[HSE06] Bi2PrO4I [P4/mmm, No. 123], free holes: Seebeck coefficient at 300 K (doping 1e+18 per cm³) = 608 μV/K, Seebeck coefficient at 300 K (doping 1e+19 per cm³) = 409 μV/K, Seebeck coefficient at 300 K (doping 1e+20 per cm³) = 213 μV/K, Seebeck coefficient at 300 K (doping 1e+21 per cm³) = 50 μV/K